Simulation summary

We ran r²SCAN on Sr4GeN4 (space group P21/c, monoclinic) and found that its bulk modulus B is 71 GPa.
When MgCa2BaSi2O8 (space group P-3, trigonal) is calculated with r²SCAN, the bulk modulus B is 114 GPa.
We ran r²SCAN on GaFeHf (space group Amm2, orthorhombic) and found that its bulk modulus B is 139 GPa.
We ran r2SCAN+rVV10 on Au3Rb5O2 (space group Pbam, orthorhombic) and found that its bulk modulus B is 25 GPa.
When PtPd4Nb (space group Cmmm, orthorhombic) is calculated with r²SCAN, the bulk modulus B is 206 GPa.
We ran r²SCAN on AuAgBa2 (space group Pmc21, orthorhombic) and found that its bulk modulus B is 29 GPa.
We ran r²SCAN on CuNi2Fe (space group I4/mmm, tetragonal) and found that its bulk modulus B is 197 GPa.
We ran r2SCAN+rVV10 on C8H6Br4 (space group P-1, triclinic) and found that its bulk modulus B is 11 GPa.
We ran r²SCAN on Fe2Si3 (space group P-3m1, trigonal) and found that its bulk modulus B is 226 GPa.
When CoCaN3 (space group C2/m, monoclinic) is calculated with r²SCAN, the bulk modulus B is 61 GPa.
When La4BiAs3 (space group Pmmm) is calculated with r2SCAN+rVV10, the bulk modulus B is 66 GPa.
We ran r²SCAN on InPt5As (space group P4/mmm, tetragonal) and found that its bulk modulus B is 210 GPa.
We ran r²SCAN on Ca2RhTiO6 (space group P21/c) and found that its bulk modulus B is 191 GPa.
We ran r²SCAN on La2NiGe3 (space group P6/mmm) and found that its bulk modulus B is 87 GPa.
When AlZnON (space group Pmc21, orthorhombic) is calculated with r²SCAN, the bulk modulus B is 172 GPa.
When Au2PdMg3Sc3 (space group P-62m, hexagonal) is calculated with r²SCAN, the bulk modulus B is 86 GPa.